alpha-quartz silicon dioxide, oxygen divacancy (V_O–V_O), total spin moment of 0 μB in the 0 charge state and 1 μB in the -1 charge state, with a metastable structure in the 0 charge state | r²SCAN (remark: this method missed its lab check) | transition level above valence band (0/-1): 5.89 eV | transition level below conduction band (0/-1): 0.72 eV
a-Ga-Zn-O (cation ratio Ga:Zn = 1:5), metal atom (of those within 4 Å) whose 1s level changes most at an O vacancy (charge +2) | LAK ΔSCF on r2SCAN geometries (remark: not checked against measurements; a learned potential made the glass; without the cell's charged background, about 0.2 eV higher per unit of positive charge; some sites include a lasting rearrangement of the glass) | core-level Zn 2p binding-energy shift (relative to its element's mean in the defect-free film, mean over the 18 sites where it's bonded to 3 O): 0.98 eV | core-level Zn 2p binding-energy shift (relative to its element's mean in the defect-free film, mean over the 5 sites where it's bonded to 4 O): 0.39 eV
free-standing (010) nanosheet of β-Ga₂O₃ (C2/m) containing 10 layers of cations, indexing cell 12.2 Å × 3.0 Å × 5.8 Å, NH₃ uptake of 3 per 69 Å² per side | r2SCAN+rVV10 (remark: not checked against measurements; sensitive to the arrangement of H) | magnitude of the difference between its faces' vacuum levels: 0.00 eV
NiAl/ZrO₂/NiAl capacitor (polar Pca2_1 (001) film, (110) electrodes, short-circuited), 8 cation layers, mismatch taken up by straining the CsCl-type NiAl, abrupt interfaces, no domain walls, P = 0 taken at cubic fluorite | r2SCAN+rVV10 (remark: the same calculation in HSE06 missed its lab check; the electrode is strained by up to 7.8%; an electrode reconstructed) | electron barrier (interface that the polarization points toward): 1.18 eV